{"compound": "bare TiN(100)", "system": "reaction [C2H3O2]* + Mo(NtBu)2(NMe2)2 → NMe2* + [C2H3O2]Mo(NtBu)2(NMe2)* (Mo(NtBu)2(NMe2)2 = bis(tert-butylimido)bis(dimethylamido)molybdenum) at a full inhibitor layer of acetic acid (bound by AcOH → C2H3O2* + ½ H2; 5.6 per nm²), less one molecule per cell,, 1.78 nm² cell", "method": "r2SCAN+rVV10", "remark": "other bonds change too", "Bader charge of the reacting Ti atom at the transition state [e]": 2.00, "Bader charge of the reacting O atom at the transition state [e]": -1.27, "Bader charge of the reacting Mo atom at the transition state [e]": 2.27, "Bader charge of the reacting N atom at the transition state [e]": -1.16}